| Formula | Symmetry | Case | Theory | Remark | E_form [eV] |
|---|---|---|---|---|---|
| Sr2CuP2O8 | C2/m | neutral O interstitial, 26-atom cell, from the pure elements | SevenNet-0+D3(BJ) (machine-learned potential) | not the ground state | 1.67 |
| AlScN2 | Pm | neutral vacancy on the N sublattice (VN) (site 5 of 8), 32-atom supercell, elemental reference states | r2SCAN meta-GGA | - | 5.75 |
| Al3GaAs2Sb2 | R3m | neutral vacancy on the Al sublattice (VAl) (site 3 of 3), 32-atom supercell, elemental reference states | SG4 | doubtful | 1.90 |
| TiNi4Au | F-43m | neutral Ni-on-Ti antisite, 24-atom cell, from the pure elements | HSE06 hybrid DFT | doubtful: it includes the strain energy of another functional's geometry | 1.82 |
| Al12Ga3Zn | P4/mmm | neutral vacancy on the Ga sublattice (VGa) (site 2 of 2), 32-atom supercell, elemental reference states | MACE-MPA-0 (machine-learned potential) | - | 0.71 |
| BiInAu4Sb2 | I4/mmm | neutral vacancy on the Sb sublattice (VSb), 32-atom supercell, elemental reference states | PET-MAD-S 1.6 (machine-learned potential) | - | 0.30 |
| Al3InAs4 | I212121 | neutral vacancy on the Al sublattice (VAl) (site 1 of 3), 32-atom supercell, elemental reference states | r2SCAN+D3(BJ)-ATM | - | 4.43 |
| InBi2O4F | C2/m | neutral interstitial O (O_i), 24-atom supercell, elemental reference states | MACE-MPA-0 (machine-learned potential) | - | 1.71 |